We ran r2SCAN on the Cu_Hf defect in monoclinic HfO2 (P2_1/c, monoclinic) (spin magnetic moments of 2 and 1 μB in charge states -1 and -2, respectively, metastable in charge state -1) (remark: the host also self-traps holes; such energies were too low in their lab check) and found that its vertical photoionization energy (hole release from charge -1) is 2.40 eV.